Compound & Space group & Method & Remark & Net magnetic moment [μB/atom] \\
\hline
LiLaSn & F$\bar{4}$3m, no. 216 & r²SCAN & - & 0.00 \\
W$_5$Mo$_4$Re$_3$C$_{12}$ & Amm2, no. 38 & r²SCAN & - & 0.00 \\
SnGeTe$_2$ & P6$_3$mc, no. 186 & r2SCAN+rVV10 & - & 0.00 \\
RbCuS & P6$_3$/mmc, no. 194 & HSE06 & - & 0.00 \\
Rh8ZnGeSi2 & Pm & r²SCAN & - & 0.00 \\
ZrAsSe & Immm, no. 71 & rev-vdW-DF2 & - & 0.00 \\
BaCa$_2$Bi$_3$ & Cmcm, no. 63 & rev-vdW-DF2 & - & 0.00 \\
Ca2AuP & R-3m & HSE06 & - & 0.00 \\
Ta$_2$Ni$_4$Al & R$\bar{3}$m, no. 166 & r²SCAN & - & 0.00 \\
Li$_2$IrF & P6$_3$/mmc, no. 194 & r2SCAN+rVV10 & - & 0.00 \\
Ag$_2$BeSiS$_4$ & I$\bar{4}$, no. 82 & r²SCAN & - & 0.00 \\
InHf4S7 & R-3m & r2SCAN+rVV10 & - & 0.00 \\
BaPbHfTiS$_6$ & P2$_1$/m, no. 11 & r²SCAN & - & 0.00 \\
Sc2B2Se & P-6m2 & r²SCAN & - & 0.00 \\
Nd3Ni2Ta3O14 & C2 & r2SCAN+U & 4f moments left out & 0.00 \\
Ta$_3$AuAl$_2$C & Fd$\bar{3}$m, no. 227 & r²SCAN & - & 0.00 \\